Rb₂Ni₃Ge₅O₁₄ in P1̄ by PBE+U → largest on-site spin moment 1.790 Bohr magnetons
Sr₃BiNiO₆ in C2/c by PBE+U → largest on-site spin moment 1.030 Bohr magnetons
Ag₄VF₇ in Cm by PBE+U → largest on-site spin moment 1.890 Bohr magnetons
MgMnTe₂ in P4̄m2 by DFT (r2SCAN) → largest on-site spin moment 4.361 Bohr magnetons
HfWTi₂O₈ in Imm2, under uniaxial strain of -2.4% in the [010] direction, other dimensions fixed by DFT (r2SCAN) → largest on-site spin moment 1.153 Bohr magnetons, strain energy 10.01 meV atom⁻¹, stress along the uniaxial loading direction (positive for tension) -11.79 GPa
Cd₂MnZnTe₄ in Cm by DFT (r2SCAN) → largest on-site spin moment 4.310 Bohr magnetons
Cs4CdNi3F12 in R-3m by PBE+U → largest on-site spin moment 1.830 Bohr magnetons
VSSe, sheet by DFT (LDA) → largest on-site spin moment 0.205 Bohr magnetons